{"formula": "O at an interstitial site near the interface between the MoS2 monolayer and its amorphous Al2O3 overlayer", "case": "z = 5.5 Å into a-Al2O3 (z = 0 at interface 1), bonding neighbors: q = +1, 2 Al + 1 O, and q = -2, 3 Al", "xc": "TASK", "remark": "one site in one model; not converged with the cell's size; its depth differs with its charge; the same calculation in HSE06 missed its lab check", "spacing of the (q/q−1) and (q+1/q) charge transition levels, U_eff = ε(q/q−1) − ε(q+1/q), at q = -1 [eV]": 0.06}
{"formula": "Al vacancy close to the SiO2/Al0.25Ga0.75N interface for the two polar orientations of Al0.25Ga0.75N", "case": "d = 3.1 Å from interface 1 on the Al0.25Ga0.75N side, metal-polar Al0.25Ga0.75N (0001) contacting SiO2, 4×N coordination", "xc": "r²SCAN", "remark": "one site in one model; not converged with the cell's size; the same calculation in HSE06 missed its lab check", "spacing of the (q/q−1) and (q+1/q) charge transition levels, U_eff = ε(q/q−1) − ε(q+1/q), at q = -1 [eV]": 0.56}
{"formula": "interstitial O near the a-SiO2/a-InGaZnO4 interface (model 2)", "case": "z = 1.1 Å into a-SiO2 (z = 0 at interface 2), bonding neighbors: q = +1, 1 In + 1 O, and q = -2, 3 In", "xc": "HSE06", "remark": "one site in one model; includes a wider rearrangement of the stack; the defect moves or rebonds away from this site; not converged with the cell's size; this method missed its lab check", "spacing of the (q/q−1) and (q+1/q) charge transition levels, U_eff = ε(q/q−1) − ε(q+1/q), at q = -1 [eV]": -1.41}
{"formula": "N-on-O substitutional defect near the amorphous Al2O3/amorphous InGa3Zn2O8 heterointerface", "case": "distance to interface 1 = 1.1 Å, in a-InGa3Zn2O8, nearest neighbors 2 × Ga, 1 × In", "xc": "HSE06", "remark": "one site in one model; includes a wider rearrangement of the stack; not converged with the cell's size; this method missed its lab check", "spacing of the (q/q−1) and (q+1/q) charge transition levels, U_eff = ε(q/q−1) − ε(q+1/q), at q = +2 [eV]": 0.44, "spacing of the (q/q−1) and (q+1/q) charge transition levels, U_eff = ε(q/q−1) − ε(q+1/q), at q = +1 [eV]": -0.01, "spacing of the (q/q−1) and (q+1/q) charge transition levels, U_eff = ε(q/q−1) − ε(q+1/q), at q = 0 [eV]": -0.81}
{"formula": "interstitial H near the interfaces of the ZrO2/SiO2 stack on Si(001)", "case": "1.4 Å into the amorphous ZrO2 from interface 3, the second SiO2/ZrO2 interface, bound to 1 oxygen atoms in charge +1, to 2 zirconium atoms in charge -1", "xc": "HISS", "remark": "one site in one model; the H stays a proton, with its electrons on the stack's own atoms; not converged with the cell's size; the same calculation in HSE06 missed its lab check", "spacing of the (q/q−1) and (q+1/q) charge transition levels, U_eff = ε(q/q−1) − ε(q+1/q), at q = 0 [eV]": -1.68}
{"formula": "an Al vacancy near the interface of Al2O3 on Al0.25Ga0.75N(0001)", "case": "3.4 Å into the Al0.25Ga0.75N from interface 1, the Ga face, (0001), of Al0.25Ga0.75N against Al2O3, at a site bonded to 4 N", "xc": "TASK", "remark": "one site in one model; the defect moves or rebonds away from this site; a broken-symmetry spin state; the same calculation in HSE06 missed its lab check", "spacing of the (q/q−1) and (q+1/q) charge transition levels, U_eff = ε(q/q−1) − ε(q+1/q), at q = +2 [eV]": -0.94, "spacing of the (q/q−1) and (q+1/q) charge transition levels, U_eff = ε(q/q−1) − ε(q+1/q), at q = +1 [eV]": 0.34}
{"formula": "interstitial H near the interfaces of the HfO2/SiO2 stack on Si(110)", "case": "0.1 Å into the Si from interface 1, the upper (110) face of Si against SiO2, bonded to 1 O at charge +1, bonded to 1 Si at charge -1", "xc": "TASK", "remark": "one site in one model; its rebonding leaves an atom further out short of a bond; its depth differs with its charge; the same calculation in HSE06 missed its lab check", "spacing of the (q/q−1) and (q+1/q) charge transition levels, U_eff = ε(q/q−1) − ε(q+1/q), at q = 0 [eV]": -0.09}
{"formula": "near-interface V_Si at the polar faces of 4H-SiC under nitrided SiO2", "case": "1.3 Å into the 4H-SiC from interface 2, the C face, (000-1), of 4H-SiC against nitrided SiO2, at a site bonded to 2 C + 2 N", "xc": "HSE06", "remark": "one site in one model; the defect moves or rebonds away from this site; includes a wider rearrangement of the stack; not converged with the cell's size; this method missed its lab check", "spacing of the (q/q−1) and (q+1/q) charge transition levels, U_eff = ε(q/q−1) − ε(q+1/q), at q = +1 [eV]": -0.13, "spacing of the (q/q−1) and (q+1/q) charge transition levels, U_eff = ε(q/q−1) − ε(q+1/q), at q = 0 [eV]": 0.67}
{"formula": "interstitial O atom in the vicinity of the a-HfO2/a-InGa3Zn2O8 interface", "case": "depth 2.5 Å in a-HfO2 from interface 1, q = +2: 2 Hf and 1 O neighbours, q = -2: 3 Hf and 1 Zn neighbours", "xc": "r²SCAN", "remark": "one site in one model; the defect moves or rebonds away from this site; its depth differs with its charge; the same calculation in HSE06 missed its lab check", "spacing of the (q/q−1) and (q+1/q) charge transition levels, U_eff = ε(q/q−1) − ε(q+1/q), at q = +1 [eV]": 0.01}
{"formula": "V_Ge near the SiO2/Si0.5Ge0.5(001) interface with Si0.5Ge0.5 coherently strained to Si", "case": "depth in Si0.5Ge0.5 = 3.3 Å relative to interface 2, first-shell neighbours 2×Ge, 2×Si", "xc": "HSE06", "remark": "one site in one model; a nearby site is lower; a lower state of another sort isn't counted; not converged with the cell's size; this method missed its lab check", "spacing of the (q/q−1) and (q+1/q) charge transition levels, U_eff = ε(q/q−1) − ε(q+1/q), at q = 0 [eV]": 0.22}
{"formula": "Si_Hf near the interface of amorphous SiO2 capped with orthorhombic Hf0.5Zr0.5O2(100)", "case": "6.3 Å into orthorhombic Hf0.5Zr0.5O2 from interface 1, site bonded to 7 O", "xc": "TASK", "remark": "one site in one model; the same calculation in HSE06 missed its lab check", "spacing of the (q/q−1) and (q+1/q) charge transition levels, U_eff = ε(q/q−1) − ε(q+1/q), at q = 0 [eV]": 4.56, "spacing of the (q/q−1) and (q+1/q) charge transition levels, U_eff = ε(q/q−1) − ε(q+1/q), at q = -1 [eV]": 0.01}
{"formula": "substitutional As on the Al site near the interface of Al2O3 on cation-terminated In0.5Ga0.5As(001)", "case": "5.8 Å into the amorphous Al2O3 from interface 1, the upper cation-terminated (001) face of In0.5Ga0.5As against Al2O3, at a site bonded to 5 O", "xc": "r²SCAN", "remark": "one site in one model; includes a wider rearrangement of the stack; not converged with the cell's size; the same calculation in HSE06 missed its lab check", "spacing of the (q/q−1) and (q+1/q) charge transition levels, U_eff = ε(q/q−1) − ε(q+1/q), at q = +1 [eV]": -1.83}
{"formula": "a Si vacancy near the interface of SiO2 on relaxed Si0.25Ge0.75(001)", "case": "2.4 Å into the Si0.25Ge0.75 from interface 1, at a site bonded to 2 Ge + 2 Si", "xc": "r²SCAN", "remark": "one site in one model; includes a wider rearrangement of the stack; not converged with the cell's size; the same calculation in HSE06 missed its lab check", "spacing of the (q/q−1) and (q+1/q) charge transition levels, U_eff = ε(q/q−1) − ε(q+1/q), at q = -1 [eV]": 0.27}
{"formula": "a Ga vacancy near the interface of HfO2 on GaN(0001)", "case": "4.2 Å into the GaN from interface 2, the N face, (000-1), of GaN against HfO2, at a site bonded to 4 N", "xc": "HSE06", "remark": "one site in one model; this method missed its lab check", "spacing of the (q/q−1) and (q+1/q) charge transition levels, U_eff = ε(q/q−1) − ε(q+1/q), at q = -1 [eV]": 0.28, "spacing of the (q/q−1) and (q+1/q) charge transition levels, U_eff = ε(q/q−1) − ε(q+1/q), at q = -2 [eV]": 0.43}
{"formula": "O vacancy close to the SiO2/Si0.75Ge0.25(001) interface, with unstrained Si0.75Ge0.25", "case": "d = 3.1 Å from interface 1 into a-SiO2, local coordination 2 × Si", "xc": "HSE06", "remark": "one site in one model; not converged with the cell's size; this method missed its lab check", "spacing of the (q/q−1) and (q+1/q) charge transition levels, U_eff = ε(q/q−1) − ε(q+1/q), at q = +1 [eV]": -1.95}
{"formula": "molecular O2 at an interstitial site in a-Ga-Zn-O (Ga:Zn atomic ratio 1:1)", "case": "adjacent to a void, where the 0 charge state is a spin-triplet O2 molecule with one O coordinated to Zn at 2.33 Å and the other to no cation", "xc": "r²SCAN", "remark": "a learned potential made the glass; not checked against measurements, and a related check on crystals missed; one site in one model; includes a lasting rearrangement of the glass", "defect correlation energy U_eff [eV]": 0.39}
{"formula": "a Ge vacancy near the interface of pseudomorphic Si on Si0.75Ge0.25(001)", "case": "2.1 Å into the Si0.75Ge0.25 from interface 1, at a site bonded to 4 Si", "xc": "TASK", "remark": "one site in one model; a nearby site is lower; a lower state of another sort isn't counted; the same calculation in HSE06 missed its lab check", "spacing of the (q/q−1) and (q+1/q) charge transition levels, U_eff = ε(q/q−1) − ε(q+1/q), at q = +1 [eV]": 0.12, "spacing of the (q/q−1) and (q+1/q) charge transition levels, U_eff = ε(q/q−1) − ε(q+1/q), at q = 0 [eV]": 0.57, "spacing of the (q/q−1) and (q+1/q) charge transition levels, U_eff = ε(q/q−1) − ε(q+1/q), at q = -1 [eV]": 0.08}
{"formula": "V_P near the interface of a HfO2 layer on the In-terminated InP(001) surface", "case": "4.9 Å into the InP from interface 2, the lower cation-terminated (001) face of InP against HfO2, at a site bonded to 4 In", "xc": "HISS", "remark": "one site in one model; the same calculation in HSE06 missed its lab check", "spacing of the (q/q−1) and (q+1/q) charge transition levels, U_eff = ε(q/q−1) − ε(q+1/q), at q = 0 [eV]": -0.34, "spacing of the (q/q−1) and (q+1/q) charge transition levels, U_eff = ε(q/q−1) − ε(q+1/q), at q = -1 [eV]": 0.99}
{"formula": "a Mo vacancy near the interface of amorphous HfO2 on monolayer MoS2", "case": "3.0 Å into the monolayer MoS2 from interface 1, at a site bonded to 6 S", "xc": "TASK", "remark": "one site in one model; includes a wider rearrangement of the stack; the carrier is trapped on other atoms nearby; not converged with the cell's size; the same calculation in HSE06 missed its lab check", "spacing of the (q/q−1) and (q+1/q) charge transition levels, U_eff = ε(q/q−1) − ε(q+1/q), at q = +3 [eV]": 0.53, "spacing of the (q/q−1) and (q+1/q) charge transition levels, U_eff = ε(q/q−1) − ε(q+1/q), at q = +2 [eV]": 0.21, "spacing of the (q/q−1) and (q+1/q) charge transition levels, U_eff = ε(q/q−1) − ε(q+1/q), at q = +1 [eV]": 0.42, "spacing of the (q/q−1) and (q+1/q) charge transition levels, U_eff = ε(q/q−1) − ε(q+1/q), at q = 0 [eV]": -0.06, "spacing of the (q/q−1) and (q+1/q) charge transition levels, U_eff = ε(q/q−1) − ε(q+1/q), at q = -1 [eV]": 0.18}
{"formula": "a-InGaZnO (In:Ga:Zn = 3:1:2) with one O atom replaced by N", "case": "O site, original bond lengths Zn–O 1.93 Å, In–O 2.17 Å, Zn–O 2.22 Å, In–O 2.26 Å", "xc": "DD-PBE0", "remark": "a learned potential made the glass; not checked against measurements, and a related check on crystals missed; a single hole may be bound too weakly; one site in one model; includes a lasting rearrangement of the glass", "defect correlation energy U_eff [eV]": 0.07}
{"formula": "missing oxygen atom near the interface of o-Hf0.5Zr0.5O2(100) on a-Al2O3", "case": "distance to interface 1 = 0.7 Å, in a-Al2O3, nearest neighbors 2 × Al, 1 × Hf", "xc": "HISS", "remark": "one site in one model; a lower structure may be missing; the same calculation in HSE06 missed its lab check", "spacing of the (q/q−1) and (q+1/q) charge transition levels, U_eff = ε(q/q−1) − ε(q+1/q), at q = +1 [eV]": 0.41}
{"formula": "Ge on Hf's site near the interface of monoclinic HfO2(001) on amorphous SiO2", "case": "0.5 Å into the monoclinic HfO2 from interface 2, at a site bonded to 7 O", "xc": "HSE06", "remark": "one site in one model; this method missed its lab check", "spacing of the (q/q−1) and (q+1/q) charge transition levels, U_eff = ε(q/q−1) − ε(q+1/q), at q = -1 [eV]": -0.81}
{"formula": "Si vacancy near the SiO2/Si(111) interface", "case": "depth 4.0 Å in Si (interface 1), site coordinated by 4 Si", "xc": "r²SCAN", "remark": "one site in one model; a nearby site is lower; a lower state of another sort isn't counted; the same calculation in HSE06 missed its lab check", "spacing of the (q/q−1) and (q+1/q) charge transition levels, U_eff = ε(q/q−1) − ε(q+1/q), at q = +1 [eV]": 0.38, "spacing of the (q/q−1) and (q+1/q) charge transition levels, U_eff = ε(q/q−1) − ε(q+1/q), at q = 0 [eV]": 0.81, "spacing of the (q/q−1) and (q+1/q) charge transition levels, U_eff = ε(q/q−1) − ε(q+1/q), at q = -1 [eV]": 0.38}
{"formula": "near-interface H_i at the GaN(1-100)/SiO2 interface", "case": "3.3 Å from interface 1 in a-SiO2, bonded to 1 O for q = +1 and to 1 Si for q = -1", "xc": "r²SCAN", "remark": "one site in one model; its depth differs with its charge; the same calculation in HSE06 missed its lab check", "spacing of the (q/q−1) and (q+1/q) charge transition levels, U_eff = ε(q/q−1) − ε(q+1/q), at q = 0 [eV]": -2.99}
{"formula": "interstitial hydrogen near the interface between GeO2 and Ge(001)", "case": "0.3 Å from interface 2 in a-GeO2, bonded to 1 O for q = +1 and to 1 Ge for q = -1", "xc": "HSE06", "remark": "one site in one model; its rebonding leaves an atom further out short of a bond; this method missed its lab check", "spacing of the (q/q−1) and (q+1/q) charge transition levels, U_eff = ε(q/q−1) − ε(q+1/q), at q = 0 [eV]": -1.22}
{"formula": "a Si vacancy near the interface of pseudomorphic Si0.5Ge0.5 on Si(001)", "case": "4.8 Å into the Si from interface 1, at a site bonded to 4 Si", "xc": "TASK", "remark": "one site in one model; a nearby site is lower; a lower state of another sort isn't counted; the same calculation in HSE06 missed its lab check", "spacing of the (q/q−1) and (q+1/q) charge transition levels, U_eff = ε(q/q−1) − ε(q+1/q), at q = +1 [eV]": 0.08}
{"formula": "Si vacancy near the HfO2/Si(001) interface", "case": "in Si, 1.7 Å from interface 1 (upper Si(001) face in contact with HfO2), site coordinated by 4 Si", "xc": "r²SCAN", "remark": "one site in one model; the defect moves or rebonds away from this site; includes a wider rearrangement of the stack; not converged with the cell's size; the same calculation in HSE06 missed its lab check", "spacing of the (q/q−1) and (q+1/q) charge transition levels, U_eff = ε(q/q−1) − ε(q+1/q), at q = +1 [eV]": -0.29, "spacing of the (q/q−1) and (q+1/q) charge transition levels, U_eff = ε(q/q−1) − ε(q+1/q), at q = 0 [eV]": 1.62}
{"formula": "interstitial O atom in the vicinity of the a-La2O3/a-SiO2 interface", "case": "z = 3.3 Å into a-La2O3 (z = 0 at interface 1), bonding neighbors: q = 0, 3 La + 1 O, and q = -2, 4 La", "xc": "HISS", "remark": "one site in one model; the defect moves or rebonds away from this site; not converged with the cell's size; the same calculation in HSE06 missed its lab check", "spacing of the (q/q−1) and (q+1/q) charge transition levels, U_eff = ε(q/q−1) − ε(q+1/q), at q = -1 [eV]": -1.02}
{"formula": "interstitial oxygen in amorphous gallium zinc oxide (Ga:Zn = 1:2)", "case": "site stable as a peroxide at charge 0, O coordinated by Ga (1.94 Å) and Ga (1.94 Å), its partner O by Zn (2.05 Å) and Zn (2.06 Å)", "xc": "HSE06", "remark": "a learned potential made the glass; not checked against measurements, and a related check on crystals missed; a single hole may be bound too weakly; one site in one model; a lower form exists; includes a lasting rearrangement of the glass", "defect correlation energy U_eff [eV]": -0.46}
{"formula": "an O vacancy near the interface of amorphous Y2O3 on amorphous SiO2", "case": "5.6 Å into the amorphous SiO2 from interface 1, at a site bonded to 2 Si", "xc": "r²SCAN", "remark": "one site in one model; includes a wider rearrangement of the stack; an unsure charge correction; the same calculation in HSE06 missed its lab check", "spacing of the (q/q−1) and (q+1/q) charge transition levels, U_eff = ε(q/q−1) − ε(q+1/q), at q = +1 [eV]": -1.91}
{"formula": "Si-on-Hf substitutional defect near the amorphous HfO2/amorphous InGaZn4O7 heterointerface", "case": "d = 2.5 Å from interface 1 into a-HfO2, local coordination 7 × O", "xc": "HISS", "remark": "one site in one model; includes a wider rearrangement of the stack; involves a charge at which the stack's own anions bond to each other; not converged with the cell's size; the same calculation in HSE06 missed its lab check", "spacing of the (q/q−1) and (q+1/q) charge transition levels, U_eff = ε(q/q−1) − ε(q+1/q), at q = +1 [eV]": -0.55}
{"formula": "substitutional nitrogen impurity (N_O) in an amorphous oxide of Ga and Zn in the atomic ratio 1:5", "case": "average over 5 substitutional sites, each replaced O with 4 neighbouring Zn atoms", "xc": "HSE06", "remark": "a learned potential made the glass; not checked against measurements, and a related check on crystals missed; a single hole may be bound too weakly", "defect correlation energy U_eff [eV]": 0.21}